DFT results

## inverse trirutile Cr2TeO6, biaxially strained by +1.5% in the (001) plane, cell otherwise fixed
PBE results
remark: not the ground state
mean distance to the nearest neighbour: 1.980 Å
shortest distance from Te to its first shell of neighbours: 1.974 Å
longest distance from Te to its first shell of neighbours: 2.006 Å

## Sr2TiRuO6 [P4/mmm, #123], biaxially strained by +2.4% in the (001) plane, cell otherwise fixed
PBEsol results
mean distance to the nearest neighbour: 2.127 Å
shortest distance from O to its first shell of neighbours: 1.930 Å
longest distance from O to its first shell of neighbours: 1.990 Å

## SnSi7 [Cm, #8], at the lattice parameters of GeSi7
PBEsol results
mean distance to the nearest neighbour: 2.325 Å
mean distance from the Sn site to its 4 nearest neighbours: 2.496 Å

## CaLa2FeO6 [R-3, #148], at the lattice parameters of SrLa2FeO6
PBEsol results
mean distance to the nearest neighbour: 2.068 Å
mean distance from the Ca site to its 6 nearest neighbours: 2.325 Å

## MnTe [Fm-3m, #225], biaxially strained by +1.5% in the (111) plane, cell otherwise fixed
PBEsol results
remark: not the ground state
mean distance to the nearest neighbour: 2.823 Å
shortest distance from Te to its first shell of neighbours: 2.823 Å
longest distance from Te to its first shell of neighbours: 2.823 Å

## Hf2TeSeS2, sheet, +1.5% biaxial strain in its plane
r²SCAN results
mean distance to the nearest neighbour: 2.624 Å
height between the outermost atoms: 3.713 Å
shortest distance from Se to its first shell of neighbours: 2.665 Å
longest distance from Se to its first shell of neighbours: 2.696 Å

## CsRb3H4 [Pm-3m, #221], under uniaxial strain of +1.5% in the [110] direction, other dimensions fixed
PBEsol results
mean distance to the nearest neighbour: 3.016 Å
shortest distance from Rb to its first shell of neighbours: 3.016 Å
longest distance from Rb to its first shell of neighbours: 3.039 Å

## CaPd2As2 [I4/mmm, #139], biaxially strained by +3% in the (001) plane, cell otherwise fixed
PBEsol results
mean distance to the nearest neighbour: 2.705 Å
shortest distance from Ca to its first shell of neighbours: 3.360 Å
longest distance from Ca to its first shell of neighbours: 3.367 Å

## HfV2O6 [C222, #21], biaxially strained by -3% in the (100) plane, cell otherwise fixed
PBE results
mean distance to the nearest neighbour: 1.778 Å
shortest distance from O to its first shell of neighbours: 1.756 Å
longest distance from O to its first shell of neighbours: 1.929 Å

## HfZrNb2O8 [P-4m2, #115], biaxially strained by +3% in the (001) plane, cell otherwise fixed
PBE results
mean distance to the nearest neighbour: 2.082 Å
shortest distance from Nb to its first shell of neighbours: 2.070 Å
longest distance from Nb to its first shell of neighbours: 2.073 Å

## BaCaSi4 [P2/m, #10], under uniaxial strain of +2% in the [010] direction, other dimensions fixed
PBE results
mean distance to the nearest neighbour: 2.669 Å
shortest distance from Si to its first shell of neighbours: 2.399 Å
longest distance from Si to its first shell of neighbours: 2.490 Å

## CsO [Immm, #71], under uniaxial strain of +3% in the [001] direction, other dimensions fixed
PBEsol results
mean distance to the nearest neighbour: 2.213 Å
shortest distance from Cs to its first shell of neighbours: 2.930 Å
longest distance from Cs to its first shell of neighbours: 3.139 Å